Computed values

Tl4Mn3Cl12 (Im-3m)
functional: r2SCAN
mass per unit volume: 4.79 g/cc
formation energy ΔEcp relative to the most competing phases: 6 meV/atom
cohesive energy (E_coh): 3.13 eV atom⁻¹
density of states at the Fermi level: 0.13 per eV per atom

KLiMn2P2 (P4/nmm), transition: Néel
functional: r²SCAN linear response, mean field
Néel temperature in the mean-field approximation (linear response): 1212 K